Crystal & Space group & Case & Method & Remark & Result \\
\hline
SrNbO3 & R-3c & (11-20) surface, 11.4 Å film & LDA & doubtful: it includes the strain energy of another functional's geometry & surface energy 1.69 J/m2 \\
Ga$_6$PSb$_5$ & P3m1 & Ge$_{\mathrm{Sb}}$ (site 4 of 5), on 1 of 15 sublattice sites & PBEsol & - & calculated gap between filled and empty levels 0.000 eV \\
Pb$_3$SnSe$_4$ & C2/m & - & r2SCAN+rVV10 & - & bulk modulus 24 GPa \\
MoWS$_2$Te$_2$ & - & Se$_{\mathrm{S}}$ (next to 1 Mo and 2 W) in a sheet, on 1 of 12 sublattice sites & HISS & - & calculated widest gap near the Fermi level 1.640 eV; calculated gap between filled and empty levels 1.640 eV \\
Hf2Mo3Si4 & P21/c & (010) surface, 10.0 Å film & PBEsol & - & work function 3.88 eV \\
TiRb$_2$Cl$_4$Br$_2$(100) & I4/mmm & 7.1 Å thick & r2SCAN+D3(BJ)-ATM & - & surface energy 0.17 J/m2 \\
monoclinic K2Cd2STeSe & Cm & - & SevenNet-l3i5 (machine-learned potential) & - & bulk modulus 16 GPa \\
Pt$_3$VS$_4$Se$_4$ & Pm & 2D slab, 2 monolayers & HSE06+D3 & - & mean distance to the nearest neighbour 2.394 Å; height between the outermost atoms 8.646 Å; mean spacing of the layers 5.529 Å \\
BaH4P2O8 & Pccn & neutral H vacancy (site 2 of 2), 60-atom cell & HLE17 & - & net spin moment of the cell 1 μB; largest spin moment on one atom 0.549 μB \\
Al$_3$InP$_2$As$_2$ & P1 & Vac$_{\mathrm{Al}}^{0}$ (site 1 of 3), relative to the pure elements, supercell of 32 atoms & SG4 & doubtful & formation energy 3.01 eV \\
Pb$_3$CoZr$_5$ & P6$_3$/mcm & Al$_{\mathrm{Co}}$, on 1 of 4 sublattice sites & LDA & - & density of states within about 0.4 eV of the Fermi level 0.848 states/eV per atom \\
WHfMn$_2$O$_8$(010) & Cmmm & 3.5 Å thick & HSE06 & not the ground state & mean distance to the nearest neighbour 1.899 Å; distance between the film's outermost nuclei 2.530 Å; shortest distance between two atoms 1.865 Å \\
TiTa$_2$HfO$_8$ & Cm & Vac$_{\mathrm{O}}^{0}$ (site 7 of 8), relative to the pure elements, supercell of 36 atoms & optB88-vdW & doubtful: it includes the strain energy of another functional's geometry & formation energy 6.34 eV \\
ZrHfAsP & P-6m2 & Vac$_{\mathrm{Hf}}^{0}$, relative to the pure elements, supercell of 32 atoms & SevenNet-l3i5 (machine-learned potential) & - & formation energy 2.86 eV \\
GaAgAu$_5$ & P4/mmm & Li$_{\mathrm{Ga}}$, on 1 of 4 sublattice sites & PBEsol & - & substitution energy -0.13 eV \\
BiTl$_2$ScS$_4$ & P2/m & Se$_{\mathrm{S}}$ (6-fold site), on 1 of 16 sublattice sites & rev-vdW-DF2 & doubtful: it includes the strain energy of another functional's geometry & substitution energy 0.36 eV \\
15R-silicon carbide & - & Mo$_{\mathrm{Si}}$ (site 5 of 5), doped with 5% molybdenum & PBEsol+DMFT & - & largest lasting moment of a d shell in the paramagnet 1.561 μB; largest instantaneous moment of a d shell 2.173 μB \\
KAgCO3 & Pcca & - & r2SCAN-L & - & calculated widest gap near the Fermi level 2.490 eV; calculated gap between filled and empty levels 2.490 eV \\
Mo2GaC MAX phase & P63/mmc & Sn substituting for Mo, 1 in 16 & PBEsol & - & density of states within about 0.4 eV of the Fermi level 0.595 states/eV per atom \\
Ta3PbS6 & P63/mcm & Sb substituting for Ta (site 1 of 2), 1 in 12 & GAM & - & density of states within about 0.4 eV of the Fermi level 0.318 states/eV per atom \\
AlGaCu(100) & P4/nmm & 4.1 Å thick & r2SCAN+D3(BJ) & doubtful & work function 4.56 eV \\
SrAl2As2 & P63/mmc & (11-20) surface, 8.0 Å film & PBEsol & - & electron affinity 3.33 eV \\
Sn$_2$Pt$_3$SeS$_9$ & Cm & 2D slab, number of layers: 1 & r2SCAN+D3(BJ) & doubtful & electron affinity 4.87 eV \\
Rh2PdZn3 & P4/mmm & - & r2SCAN & - & density of states within about 0.4 eV of the Fermi level 0.473 states/eV per atom \\
ZnCu$_2$AuY$_4$(10-10) & R-3m & 7.1 Å thick & HSE06 & - & work function 3.09 eV \\
MgHfNiCu & F-43m & - & PBEsol & without LO-TO splitting & highest zone-center phonon frequency 292 cm-1 \\
V6MoFe & P4/mmm & neutral V vacancy (site 1 of 3), 32-atom cell & r2SCAN & - & density of states within about 0.4 eV of the Fermi level 0.974 states/eV per atom \\
HfVS4 & P-3m1 & neutral Hf-on-V antisite, 36-atom cell & HSE06+D3(BJ) & - & spin polarisation near the Fermi level 69.24 % \\
Ir5Rh4 & Immm & (001) surface, 11.4 Å film & r2SCAN & - & mean distance to the nearest neighbour 2.652 Å; distance between the film's outermost nuclei 9.406 Å; shortest distance between two atoms 2.626 Å \\
RuRhPt6 & P4/mmm & neutral Ru vacancy, 32-atom cell, from the pure elements & PBEsol & - & formation energy 0.60 eV \\
PtRu$_4$ & P6$_3$/mmc & Pd$_{\mathrm{Pt}}$, doped with 12.5% palladium & r2SCAN & - & density of states within about 0.4 eV of the Fermi level 0.915 states/eV per atom \\
ZrNbGa & I4/mmm & Zn substituting for Ga, 1 in 10 & MACE-MPA-0 (machine-learned potential) & - & substitution energy 1.11 eV \\